HfSTe, isolated sheet, bilayer, 180° twist, S on top of Hf
functional: LDA
near-Fermi-level density of states (DOS, window half-width ≈ 0.2 eV): 0.342 states/eV per atom

GaTe, isolated sheet, 180°-twisted bilayer with Te in the hollow position
functional: PET-OMat-S+D3(BJ) (machine-learned potential)
adhesion energy between the two layers: 0.302 J/m^2